We ran r2SCAN+U on triclinic Lu<sub>2</sub>MgFeO<sub>6</sub> (P-1, #2) and found that its electron mass parallel to the a-axis is 1.8 mₑ and its effective mass m<sub>n</sub>* for electrons 3° away from the c axis is 22 mₑ.
When NaCo2F6 (C2/m, no. 12) is calculated with r2SCAN+U, the electron mass parallel to the a-axis is 9.0 mₑ, the electron effective mass along the c axis is 17 mₑ and the electron effective mass along [010] is 49 mₑ.
When tetragonal Bi<sub>14</sub>MoO<sub>24</sub> (I4/m, #87) is calculated with r2SCAN, the m<sub>e</sub>* (∥ ab) is 0.89 mₑ and the electron effective mass along the c axis is 0.64 mₑ.
When tetragonal Cs<sub>3</sub>RhF<sub>7</sub> (P4/mbm, #127) is calculated with r2SCAN, the m<sub>e</sub>* (∥ ab) is 29 mₑ.